First-principles data

According to scalar-relativistic CCSD(T), the hydrogen–ruthenium neutral-atom pair in isolation (energy: CM frame, scattering: classical, potential: repulsive part, state: lowest found) (remark: not checked against measurements) has a MTCS at 100 eV of 1.05 Å², a MTCS at 300 eV of 0.512 Å², a MTCS at 1000 eV of 0.179 Å² and a MTCS at 3000 eV of 0.0566 Å².